Computed values

Within r2SCAN on HSE06 geometries, a La dopant on a Zr site neighboring a N dopant on an O site (La(Zr)–N(O)) in monoclinic zirconium(IV) oxide in P21/c, no. 14 (charge -1, spin 1/2, on the O site with 4 Zr at a mean 2.21 Å, about C1 symmetry, nucleus: Zr with 6 O at 2.06 to 2.26 Å and 1 N at 2.28 Å, 2.28 Å from the atom with the most spin) (remark: this charge is never the stable one; the isotropic part is numerically unsure by about 3 MHz; the isotropic part lacks core polarization; in a test radical the isotropic part was over 25% off the all-electron value) is found to have an isotropic ⁹¹Zr hyperfine coupling a of 11.0 MHz.